Compound	System	Method	Remark	Energy relative to the polar phase [meV per 10-atom cell]
a CuInP2S6-type monolayer of CuAlP2S6	in a form with no polar shift, on the polar form's lattice	GGA-PBEsol	not checked against measurements	139.04